Within r2SCAN, TaMoMn4 (space group #216) is found to have a formation energy of 0.04 eV/atom.